First-principles data

Task: estimate the RPA@r2SCAN result for InBiS2 (R3m).
Answer: E$_{form}$ -0.45 eV atom⁻¹

Task: estimate the TM result for InGa2AlAs4 (I-42m).
Answer: E$_{form}$ -0.29 eV atom⁻¹

Q: What does HSE06 hybrid DFT give for B$_{3}$As$_{2}$Sb (P3m1) (remark: doubtful: it includes the strain energy of another functional's geometry)?
A: The E$_{form}$ is 0.08 eV atom⁻¹.

Q: What does r2SCAN meta-GGA give for Ag$_{3}$SbSe$_{3}$ (R3c)?
A: The E$_{form}$ is -0.18 eV atom⁻¹.

Q: What does DFT (PBEsol) give for YGeS (P4/nmm)?
A: The E$_{form}$ is -1.44 eV atom⁻¹.

Task: estimate the DFT (PBEsol) result for ZrVCr$_{4}$ (F$\bar{4}$3m).
Answer: E$_{form}$ 0.03 eV atom⁻¹

Task: estimate the MACE-MPA-0 (machine-learned potential) result for WRu$_{3}$N$_{4}$ (Pmm2).
Answer: E$_{form}$ 0.24 eV atom⁻¹

Q: What does optB86b-vdW give for CaLa2ZrO6 (R3)?
A: The E$_{form}$ is -3.61 eV atom⁻¹.

Task: estimate the r2SCAN meta-GGA result for BaPdGaSi$_{2}$ (I4mm).
Answer: E$_{form}$ -0.52 eV atom⁻¹

Q: What does r2SCAN meta-GGA give for Hf$_{3}$TiN$_{4}$ (I4/mmm)?
A: The E$_{form}$ is -1.89 eV atom⁻¹.

Task: estimate the DFT-LDA result for HfZrN$_{2}$ (R$\bar{3}$m).
Answer: E$_{form}$ -2.20 eV atom⁻¹

Task: estimate the DFT-LDA result for Ga$_{4}$Al$_{2}$AsSb$_{5}$ (P3m1).
Answer: E$_{form}$ -0.14 eV atom⁻¹

Task: estimate the MACE-MPA-0 (machine-learned potential) result for MgAgInSi (Cm).
Answer: E$_{form}$ 0.07 eV atom⁻¹

Q: What does MACE-MPA-0 (machine-learned potential) give for Ca2Sc6O (Fm-3m)?
A: The E$_{form}$ is -0.45 eV atom⁻¹.

Q: What does PET-OMAD-S (machine-learned potential) give for BaCaAuBi (F$\bar{4}$3m)?
A: The E$_{form}$ is -0.79 eV atom⁻¹.

Task: estimate the PET-MAD-S 1.6+D3(BJ) (machine-learned potential) result for Mg$_{2}$TaN$_{3}$ (C2/m).
Answer: E$_{form}$ -1.44 eV atom⁻¹

Task: estimate the OFR2 result for Mg$_{5}$ZnS$_{3}$Se$_{3}$ (R3).
Answer: E$_{form}$ -1.29 eV atom⁻¹

Task: estimate the TPSS result for Ba$_{4}$PTe$_{2}$I (I4/mmm) (remark: doubtful: it includes the strain energy of another functional's geometry).
Answer: E$_{form}$ -1.70 eV atom⁻¹

Q: What does N12 give for half-Heusler HfRhBi?
A: The E$_{form}$ is -0.60 eV atom⁻¹.

Task: estimate the rev-vdW-DF2 result for Ag$_{3}$Y$_{6}$Al$_{2}$In (Immm) (remark: doubtful: it includes the strain energy of another functional's geometry).
Answer: E$_{form}$ -0.41 eV atom⁻¹

Task: estimate the DFT (PBEsol) result for YNi$_{2}$Al$_{3}$ (P6/mmm).
Answer: E$_{form}$ -0.64 eV atom⁻¹

Q: What does SCAN give for NaSrInF$_{6}$ (P312) (remark: doubtful: it includes the strain energy of another functional's geometry)?
A: The E$_{form}$ is -3.30 eV atom⁻¹.

Q: What does DFT (PBEsol) give for CsSrBr3 (Pnma)?
A: The E$_{form}$ is -2.16 eV atom⁻¹.

Task: estimate the DFT-LDA result for Ca$_{2}$TaNbO$_{7}$ (Cm) (remark: doubtful: it includes the strain energy of another functional's geometry).
Answer: E$_{form}$ -3.30 eV atom⁻¹

Q: What does r2SCAN meta-GGA give for Al$_{3}$PAs$_{2}$ (I$\bar{4}$m2)?
A: The E$_{form}$ is -0.66 eV atom⁻¹.

Task: estimate the DFT (PBEsol) result for CrRu2 (I4/mmm).
Answer: E$_{form}$ 0.14 eV atom⁻¹

Task: estimate the DFT-LDA result for ScGa2AlN4 (I-4) (remark: doubtful: it includes the strain energy of another functional's geometry).
Answer: E$_{form}$ -1.19 eV atom⁻¹

Q: What does PET-MAD-S 1.6 (machine-learned potential) give for MgIn$_{2}$PbCl$_{6}$ (R3)?
A: The E$_{form}$ is -1.42 eV atom⁻¹.

Task: estimate the vdW-DF result for SrZnC$_{2}$O$_{6}$ (R$\bar{3}$) (remark: doubtful: it includes the strain energy of another functional's geometry).
Answer: E$_{form}$ -1.97 eV atom⁻¹

Q: What does TM give for ScAuAg$_{2}$ (P4mm)?
A: The E$_{form}$ is -0.32 eV atom⁻¹.

Task: estimate the r2SCAN meta-GGA result for KBa$_{2}$AgBr$_{6}$ (R3).
Answer: E$_{form}$ -2.05 eV atom⁻¹

Task: estimate the SCAN result for ZnMoO$_{4}$ (I4$_{1}$/a) (remark: doubtful: it includes the strain energy of another functional's geometry).
Answer: E$_{form}$ -1.95 eV atom⁻¹
When ZnMoO4 (P-1) is measured, the formation enthalpy is -1139.7 kJ/mol.